DFT results

[DFT-r2SCAN] Al₂BaGa₂Sr (P4mm): ε2^inter(0.5 eV) = 14, ε2^inter(0.75 eV) = 12, ε2^inter(1 eV) = 16, ε2^inter(1.25 eV) = 21, ε2^inter(1.5 eV) = 22, ε2^inter(2 eV) = 31
[DFT-r2SCAN] AlC₂SeTi₄ (P6̄m2): ε2^inter(3 eV) = 12, ε2^inter(5 eV) = 12
[DFT-r2SCAN] AlAsV₆ (Pm3̄): ε2^inter(0.5 eV) = 78, ε2^inter(0.75 eV) = 47, ε2^inter(1 eV) = 43, ε2^inter(1.25 eV) = 43, ε2^inter(1.5 eV) = 35, ε2^inter(2 eV) = 30
[DFT-r2SCAN] MgCu6Zn5 (Cmmm): ε2^inter(0.5 eV) = 117, ε2^inter(0.75 eV) = 27, ε2^inter(1 eV) = 8.9, ε2^inter(1.25 eV) = 4.0, ε2^inter(1.5 eV) = 2.2, ε2^inter(2 eV) = 1.0
[DFT-r2SCAN] AsCa₂PPt₂ (Pmc2₁): ε2^inter(0.5 eV) = 0.98, ε2^inter(0.75 eV) = 0.79, ε2^inter(1 eV) = 3.4, ε2^inter(1.25 eV) = 6.2, ε2^inter(1.5 eV) = 16, ε2^inter(2 eV) = 20
[DFT-r2SCAN] CrMn₂Pt (P4/mmm): ε2^inter(3 eV) = 14, ε2^inter(5 eV) = 8.4
[DFT-r2SCAN] SSc₂Sn (R3̄m): ε2^inter(3 eV) = 8.2, ε2^inter(5 eV) = 8.7
[DFT-r2SCAN] KPdBrF2 (Cmcm): ε2^inter(0.5 eV) = 0.03, ε2^inter(0.75 eV) = 2.3, ε2^inter(1 eV) = 13, ε2^inter(1.25 eV) = 6.7, ε2^inter(1.5 eV) = 5.7, ε2^inter(2 eV) = 1.6
[DFT-r2SCAN] BaCuSn₂ (Cmcm): ε2^inter(0.5 eV) = 14, ε2^inter(0.75 eV) = 25, ε2^inter(1 eV) = 20, ε2^inter(1.25 eV) = 15, ε2^inter(1.5 eV) = 14, ε2^inter(2 eV) = 21
[DFT-r2SCAN] O₆SbYYb₂ (P2₁/c): ε2^inter(3 eV) = 0.58, ε2^inter(5 eV) = 0.96
[r²SCAN+rVV10] Ca₆CuSb₂ (P6̄2m): ε2^inter(0.5 eV) = 15, ε2^inter(0.75 eV) = 20, ε2^inter(1 eV) = 22, ε2^inter(1.25 eV) = 31, ε2^inter(1.5 eV) = 15, ε2^inter(2 eV) = 7.3
[DFT-r2SCAN] Hf₅MoZn₄ (P4/mmm): ε2^inter(0.5 eV) = 64, ε2^inter(0.75 eV) = 40, ε2^inter(1 eV) = 32, ε2^inter(1.25 eV) = 23, ε2^inter(1.5 eV) = 22, ε2^inter(2 eV) = 23